DFT results

vdW-DF-cx gives a neutral vacant O site (5-fold site) in Li₃BiO₄ (space group P2/c) (32-atom cell, from the pure elements) (remark: doubtful: it includes the strain energy of another functional's geometry) a formation energy of 2.4 eV. DFT (PBEsol) predicts that a neutral Pd-on-Zn antisite defect in ordered Mg₀.₅Zn₀.₅Pd (space group I4/mmm) (32-atom cell) has a density of electronic states g(E) within roughly 0.4 eV on either side of the Fermi level of 0.242 states/eV per atom. DFT (PBEsol) predicts that a Ru substitutional on Pd in hexagonal palladium monotelluride (1 in 16) has a substitutional energy of 0.9 eV. DFT (PBEsol) gives the (101̄0) facet of platinum monoboride (PtB) (space group P3̄m1) (10.6 Å film) a surface energy σ of 1.8 J/m^2. HSE06 hybrid DFT gives a P substitutional on Ga in ZB gallium arsenide (1 in 16) (remark: doubtful: it includes the strain energy of another functional's geometry) a substitutional energy of 3.0 eV. PET-OMat-S (machine-learned potential) predicts that Hf₃ZrNi₄Ga₂BiSb (space group C2) has a shear modulus (VRH average) of 71.98 GPa, a VRH-averaged elastic modulus E of 180.5 GPa, a frequency of the highest optical mode at Γ in the computed cell of 251.6 cm-1, an enthalpy of mixing ΔH_mix from the C2 end members Hf₃ZrNi₄Ga₂Sb₂ and Hf₃ZrNi₄Ga₂Bi₂ of 2.959 meV per atom, a Poisson's ratio ν_H in the Hill approximation of 0.254 and a polycrystalline longitudinal sound velocity of 4.662 km/s. HSE06 hybrid DFT gives Sc₂Rh₄ZnIn (space group C2/m) a density of electronic states g(E) within roughly 0.4 eV on either side of the Fermi level of 0.259 states/eV per atom. HSE06 hybrid DFT predicts that a Ge substitutional on As in In₆P₄AsSb (space group P3m1) (1 in 4) (remark: doubtful) has a net magnetic moment of the simulation cell (spin only) of 0.000 μB and a maximum local spin moment of 0.000 μB.